We ran DFT (PBEsol) on Mg adatom at a close-packed V(110) step and found that its minimum V distance at the step's foot is 2.76 Å, its Bader net atomic charge at the bottom of the step is 1.05 e and its Hirshfeld local magnetic moment magnitude at the bottom of the step is 0.00 Bohr magnetons.